| Formula | Case | Functional | Remark | Result |
|---|---|---|---|---|
| an O vacancy near the interface of amorphous SiO2 on β-Ga2O3(-201) | 1.2 Å into the β-Ga2O3 from interface 2, at a site bonded to 3 Ga + 1 Si | HSE06 | one site in one model; this method missed its lab check | isotropic part of the 29Si hyperfine tensor at the atom with the largest spin, charge state +1 -864.6 MHz |
| a Si vacancy with added 2 H near the interface of HfO2/SiO2 on Si(001) | 3.0 Å into the Si from interface 1, the upper (001) face of Si against SiO2 | HSE06 | one site in one model; this method missed its lab check | isotropic part of the 29Si hyperfine tensor at the atom with the largest spin, charge state -1 -413.7 MHz |
| a Si vacancy near the interface of pseudomorphic Ge on Si(001) | 4.8 Å into the Si from interface 1, at a site bonded to 4 Si | HSE06 | one site in one model; this method missed its lab check | isotropic part of the 29Si hyperfine tensor at the atom with the largest spin, charge state -1 -367.1 MHz |
| near-interface hydrogen interstitial in SiO2/Si(001) model 2 | 1.2 Å into the Si from interface 1, bonded to 2 Si at charge +1, bonded to 1 O at charge -1 | HSE06 | one site in one model; this method missed its lab check | isotropic part of the 29Si hyperfine tensor at the atom with the largest spin, charge state 0 -188.0 MHz |
| Ga dangling bond (backed by two As and one O) with Si in place of the Ga near the interface of Al2O3 on Ga-terminated GaAs(001) | 0.7 Å inside GaAs from interface 1, the cation-terminated top GaAs (001) surface capped by Al2O3 | HSE06 | one site in one model; this method missed its lab check | isotropic part of the 29Si hyperfine tensor at the atom with the largest spin, charge state -1 -75.2 MHz |
| O vacancy close to the Si(001)/Si2N2O interface | within a-Si2N2O, 1.8 Å beyond interface 2, first shell of 2 Si | HSE06 | one site in one model; the defect moves or rebonds away from this site; its rebonding leaves an atom further out short of a bond; this method missed its lab check | isotropic part of the 29Si hyperfine tensor at the atom with the largest spin, charge state +1 -280.0 MHz |
| a Si vacancy near the interface of SiO2 on Si0.75Ge0.25(110) strained to Si | 8.7 Å into the Si0.75Ge0.25 from interface 1, at a site bonded to 4 Si | HSE06 | one site in one model; this method missed its lab check | isotropic part of the 29Si hyperfine tensor at the atom with the largest spin, charge state +1 -278.0 MHz |
| O vacancy near the interface of monoclinic-phase ZrO2(001) on an amorphous SiO2 layer | within a-SiO2, 4.6 Å beyond interface 2, first shell of 2 Si | HSE06 | one site in one model; this method missed its lab check | isotropic part of the 29Si hyperfine tensor at the atom with the largest spin, charge state +1 -1108.4 MHz |
| an O vacancy near the interface of ZrO2/SiO2 on Si(001) | 1.7 Å into the amorphous SiO2 from interface 3, the second interface of SiO2 with ZrO2, at a site bonded to 2 Si | HSE06 | one site in one model; this method missed its lab check | isotropic part of the 29Si hyperfine tensor at the atom with the largest spin, charge state +1 -1108.7 MHz |
| regular Si-Si bond near the Si4O5N2/Si(001) interface with an S atom added | in the amorphous Si4O5N2, 0.1 Å away from interface 2 | HSE06 | one site in one model; the passivant doesn't stay bonded at the defect; this method missed its lab check | isotropic part of the 29Si hyperfine tensor at the atom with the largest spin, charge state -1 -357.9 MHz |
| Si vacancy with added H near the interface of pseudomorphic Si0.5Ge0.5 on Si(001) | 3.4 angstroms inside the silicon from interface 1 | HSE06 | one site in one model; this method missed its lab check | isotropic part of the 29Si hyperfine tensor at the atom with the largest spin, charge state 0 -283.0 MHz |
| Si vacancy with added 2 H near the interface of pseudomorphic Si0.75Ge0.25 on Si(001) | 3.4 angstroms inside the silicon from interface 1 | HSE06 | one site in one model; this method missed its lab check | isotropic part of the 29Si hyperfine tensor at the atom with the largest spin, charge state -1 -417.0 MHz |